LaAlSb2S6 [R3m] by r2SCAN+D3(BJ) (remark: without LO-TO splitting) => ω$_{max}$(Γ) 346 1/cm
F$_{6}$HHfTl [P1, #1] by r2SCAN meta-GGA (remark: doubtful: it includes the strain energy of another functional's geometry) => heat of formation -3.08 eV per atom